Calculated properties

With LAK on r²SCAN geometries, we obtain for an O atom (bonded to 2 In and 1 Zn; 3.36 Å from the defect) at an O vacancy holding one H (charge +1; as H on metal; the missing O was bonded to 1 In, 1 Ga and 2 Zn; nearest metals Zn at 1.8 Å, In at 2.2 Å, Zn at 2.3 Å, Zn at 3.0 Å and Ga at 3.1 Å) in InGaZnO$_4$ (amorphous, quench rate = 3 K/ps) (remark: such values missed their lab check; a learned potential made the glass) a ¹⁷O C_Q of 3.99 MHz.